DFT results

We ran PBEsol on HgCd2MgTe4 (I-42m, #121) and found that its volume is 34.0 Å³/atom.

We ran r²SCAN on TaNbW2 (Imm2) and found that its formation energy is -0.08 eV/atom.